DFT results

Task: estimate the EAM (force field) result for Fe3Ni2 in R-3m.
Answer: lowest zone-center optical phonon frequency (negative if imaginary) 178.0 cm-1